At the HSE06 level, SrNiSi (P4/nmm) shows a density of states N(E) averaged over approximately E<sub>F</sub> ± 0.4 eV of 0.510 states/eV per atom and a maximum phonon frequency at Γ (simulation cell) of 353.1 cm⁻¹. According to rMS-RPBEl, Pd<sub>2</sub>Ga<sub>3</sub> (P-3m1) has a heat of formation of -0.59 eV per atom. In the lab, AgInS2 (chalcopyrite, I-42d) shows a band gap of 1.9 eV (direct, at unspecified low temperature, electroreflectance). According to GW (G₀W₀@HSE06), CuAu-ordered AgInS<sub>2</sub> has a calculated minimum direct band gap of 1.556 eV. According to GGA-PBEsol, SiSn (Cm) (remark: without LO-TO splitting) has a highest Γ-point phonon frequency of 451 cm⁻¹. At the PET-OMAD-S (machine-learned potential) level, Ga<sub>4</sub>SiO<sub>8</sub> (C2/m) (+4.5% biaxial strain in the (001) plane) shows a volume per atom of 11.2 Å3/atom. In the lab, unstrained Ba(La0.5Ta0.5)O3 (alloy) shows a static permittivity of 37 (ceramic, microwave frequency). According to r²SCAN+D3(BJ)-ATM, Ba<sub>2</sub>LaTaO<sub>6</sub> (R-3) (-2% biaxial strain in the (0001) plane) has an ε(0) of 52.6. According to HSE12, A15 Mo<sub>3</sub>Sn has a calculated E<sub>gap</sub> of 0.00 eV. According to rSCAN, ZnGaAlS<sub>4</sub> (I-4) has a calculated E<sub>gap</sub> of 3.48 eV.